Ag4Cd2SiGeS4Se4 in Amm2 / DFT (r2SCAN) / energy of mixing from Ag2CdSiS2Se2 and Ag2CdGeS2Se2 in the Fmm2 structure: 0.673 meV/atom